GGA-PBEsol run on V2S3Se, sheet finished: net magnetic moment μ = 0.3 μB/atom
PBE+D3(BJ) run on Sn3VS4Se4 in P-3m1, #164, ε = -3% along [1-100], all other strain components zero finished: net magnetic moment μ = 0.1 μB/atom
GGA-PBEsol run on FeMnSr2O6 in P4/mmm, #123, strained +0.75% in shear between [110] and [001] finished: net magnetic moment μ = 0.7 μB/atom
PBE0 run on 3R-silver chromite finished: net magnetic moment μ = 0.8 μB/atom
r2SCAN+rVV10 run on Ag5Ti3 in P4/mmm, #123, fixed Ti3Pd5 cell finished: net magnetic moment μ = 0.3 μB/atom
PBE+U run on CrAg3Cs2O4 in Ibam, #72 finished: net magnetic moment μ = 0.2 μB/atom
r2SCAN meta-GGA run on Mn5Li2Si4O14 in P1, #1 finished: net magnetic moment μ = 0.2 μB/atom
r2SCAN meta-GGA run on NbRuSr2O6 in C2/m, #12, [010] axis strained uniaxially by +2% finished: net magnetic moment μ = 0.1 μB/atom
HSE06+D3(BJ) run on VOCl (vanadium(III) oxychloride) in Pmmn, #59, under biaxial strain of +2.25% in the (001) plane finished: net magnetic moment μ = 0.7 μB/atom
PBE+U run on MnCo3Na3O8 in R-3m, #166 finished: net magnetic moment μ = 0.2 μB/atom
DFT-LDA run on CrHfNO in R3m, #160 finished: net magnetic moment μ = 0.2 μB/atom
HSE06 hybrid DFT run on Mo2F5 in C2/c, #15 (remark: not the ground state) finished: net magnetic moment μ = 1.0 μB/atom
GGA-PBEsol run on MnCrO4 in Cmmm, #65, P = 10 GPa finished: net magnetic moment μ = 0.1 μB/atom [observed: Mn0.5Cr0.5O2 (alloy, orthorhombically distorted rutile, CaCl2 type, Pnnm) at ambient pressure: saturation moment per atom 0.107 μB]
AM05 run on TiCoTa in P3m1, #156 finished: net magnetic moment μ = 0.2 μB/atom
AM05 run on MnLiAs in P4/nmm, #129 finished: net magnetic moment μ = 0.5 μB/atom
GGA-PBEsol run on TiFePd3Ni3 in P-4m2 finished: net magnetic moment μ = 0.6 μB/atom